Computed values

* zinc-blende AlP (space group F-43m), interstitial H, charge +1, no free-carrier scattering, 1e20 defects/cm³: r2SCAN + T-matrix and Boltzmann transport (remark: this method missed its lab check on dopants that give free carriers; the defect's scattering is probably a little low; rough, as an atom is too loosely held to be harmonic) mean phonon-defect scattering rate at 1 THz (force-constant perturbation only) 9.7 ns⁻¹, mean phonon-defect scattering rate at 1.5 THz (force-constant perturbation only) 350 ns⁻¹, mean phonon-defect scattering rate at 2 THz (force-constant perturbation only) 350 ns⁻¹, mean phonon-defect scattering rate at 3 THz (force-constant perturbation only) 64 ns⁻¹, mean phonon-defect scattering rate at 4 THz (force-constant perturbation only) 76 ns⁻¹, mean phonon-defect scattering rate at 6 THz (force-constant perturbation only) 53 ns⁻¹
* 3C-SiC (space group F-43m), B on the C site (B_C), defect charge -1, concentration 1e20 cm⁻³, carrier-phonon scattering not included: r2SCAN + T-matrix and Boltzmann transport (remark: this method missed its lab check on dopants that give free carriers; the defect's scattering is probably a little low; the change in the bonds probably reaches beyond the atoms calculated) mean phonon-defect scattering rate at 2 THz (force-constant perturbation only) 0.012 ns⁻¹, mean phonon-defect scattering rate at 3 THz (force-constant perturbation only) 0.061 ns⁻¹, mean phonon-defect scattering rate at 4 THz (force-constant perturbation only) 0.21 ns⁻¹, mean phonon-defect scattering rate at 6 THz (force-constant perturbation only) 1.4 ns⁻¹, mean phonon-defect scattering rate at 8 THz (force-constant perturbation only) 8.7 ns⁻¹, mean phonon-defect scattering rate at 12 THz (force-constant perturbation only) 20 ns⁻¹